DFT results

With r²SCAN+rVV10, we obtain for the (100) surface of BaAg2SnSe2S2 [C2] (ending in Ag over SeS) a surface relaxation Δz of the outer Ag atoms (relative to the slab center, outward positive) of -0.22 Å.
With r²SCAN, we obtain for the (001) MnSe$_{4}$Zn$_{3}$ surface [I$\bar{4}$2m] (outermost layer half a layer of Zn, subsurface 2 Se) a local moment on the manganese atoms nearest the surface of 4.29 μ_B.